compound; space group; system; method; result
orthorhombic Ca₂CuZn₄Ge₃; C222, no. 21; gallium incorporated on the germanium sublattice (4-fold site), 1 of 9 replaced; hybrid DFT (HSE06); substitution energy E_sub 0.01 eV
(010)-oriented orthorhombic Ca₂MgS₃ surface; Immm, no. 71; slab thickness = 13.8 Å; WC; VBM depth below vacuum 4.75 eV